Q: What does TASK on r²SCAN geometries give for InAlP2 (P-4m2) with Be on 3.12% of the In sites (3.4×10²⁰ cm⁻³) (ordered alloy, periodic array of neutral dopants, at the undoped r2SCAN lattice, no spin-orbit coupling) (remark: the same calculation in HSE06 missed its lab check)?
A: The rigid-band optical effective mass of the undoped host along the c axis at the same hole density is 0.680 mₑ and the Drude optical mass transverse to c for the rigid valence bands of the undoped host with the same number of holes is 0.540 mₑ.

Q: What does LAK on r²SCAN geometries give for R3m InGaZnO4 with 11.1% of the In atoms replaced by Te (1.4×10²¹ cm⁻³) (crystal with Ga and Zn in separate layers, periodic array of neutral dopants, at the undoped r2SCAN lattice, site symmetry m, no spin-orbit coupling) (remark: the same calculation in HSE06 missed its lab check; another form is close in energy, and other methods may prefer it)?
A: The optical effective mass for E ∥ c (pure host, rigid bands, equal electron count) is 0.518 mₑ and the optical effective mass perpendicular to the c axis (undoped host, rigid bands, same electron concentration) is 0.444 mₑ.

Task: estimate the TASK on r²SCAN geometries result for crystalline GaAlAs2 (P-4m2) with 6.8×10²⁰ cm⁻³ of Te impurities at 3.12% As-site occupancy (ordered alloy, periodic array of neutral dopants, at the undoped r2SCAN lattice, no spin-orbit coupling) (remark: the same calculation in HSE06 missed its lab check).
Answer: optical effective mass for E ∥ c (pure host, rigid bands, equal electron count) 0.379 mₑ and optical effective mass perpendicular to the c axis (undoped host, rigid bands, same electron concentration) 0.320 mₑ

Task: estimate the r2SCAN meta-GGA result for Si-doped GaAlAs2 (P-4m2, 1.4×10²¹ cm⁻³, 12.5% of Al sites substituted) (ordered alloy, periodic array of neutral dopants, at the undoped r2SCAN lattice, no spin-orbit coupling) (remark: the same calculation in HSE06 missed its lab check).
Answer: optical effective mass for E ∥ c (pure host, rigid bands, equal electron count) 0.409 mₑ and optical effective mass perpendicular to the c axis (undoped host, rigid bands, same electron concentration) 0.348 mₑ